rhombohedral Ag7Mg2Ba3 (R-3m) by r2SCAN => ΔHf -0.19 eV atom⁻¹
triclinic C16H32CoN2O16P4 (P-1) by r²SCAN+rVV10 => C 2p orbital occupancy per atom 2.9, barycentre of the filled part of the C 2p band referenced to the valence band edge Ev -5.26 eV, P 3p orbital occupancy per atom 1.1, barycentre of the filled part of the P 3p band referenced to the valence band edge Ev -7.32 eV, O 2p orbital occupancy per atom 4.9, barycentre of the filled part of the O 2p band referenced to the valence band edge Ev -5.17 eV